We ran DFT-HSE06 on Na on Al's site in wurtzite AlN (P63mc) (charge +2, spin 1, about C3v symmetry, nucleus: Al with 4 N at 1.86 to 1.89 Å, 1.89 Å from the atom with the most spin, mean of 6 alike) (remark: the ground state is unsure; may be spin-contaminated; the isotropic part lacks core polarization) and found that its ²⁷Al principal hyperfine constant Aii (smallest in magnitude) is -13.3 MHz, its intermediate-magnitude principal component of A(²⁷Al) is -14.8 MHz and its aluminum-27 A-tensor principal value with the largest magnitude is -15.5 MHz.